Simulation summary

hydroxylated β-Ga2O3(010) at a terminal OH coverage of 5.8 nm⁻² and a bridging OH coverage of 5.8 nm⁻², O atom (in CH4GaO; bonded to H and Ga, and to Ga of the surface; accepting an H bond from O) of the adsorbed product of the step O-GaMe2* + H2O → O-GaMe(OH)* + CH4 (earlier: GaMe3 binds at O-H and loses Me as CH4), surface coverage 0.73 nm⁻²; PBEsol ΔSCF on r2SCAN+rVV10 geometries (remark: not checked against measurements; the product may have lower forms); O 1s chemical shift referenced to the oxygen atom bonded to 2 H in the free H2O molecule -2.65 eV